Simulation summary

compound; symmetry; case; theory; mean distance to the nearest neighbour [Å]; distance between the film's outermost nuclei [Å]; shortest distance between two atoms [Å]
(010)-oriented ordered Zr0.5Ti0.5Si2 surface; Amm2; 3.6 Å thick layer; PBEsol; 2.436; 2.750; 2.358